Compound; Space group; Case; Method; Remark; Result
O6Ta2V; P-421m; -; PET-OMat-S (machine-learned potential); without LO-TO splitting; top zone-centre optical mode 845 cm^-1
N2WZr; P-3m1; -; PBE; doubtful; mean carrier speed at the Fermi energy 3.546 10⁵ m/s
Hg2O6SbSc; Fm-3m; using the ScCd2SbO6 cell parameters; r2SCAN; doubtful; density of electronic states g(E) within roughly 0.2 eV on either side of the Fermi level 0.139 states/eV per atom
Ru3Si2Y; P6/mmm; -; LDA; -; density of electronic states g(E) within roughly 0.2 eV on either side of the Fermi level 0.910 states/eV per atom